Task: estimate the r²SCAN result for ordered Ir$_{3}$Te$_{0.5}$S$_{1.5}$ [R3, rhombohedral] (remark: doubtful: the cell and its end members may not have kept one structure).
Answer: energy relative to the composition-weighted average of Ir$_{3}$Te$_{2}$ and Ir$_{3}$S$_{2}$ in their R32 forms 28.07 meV per atom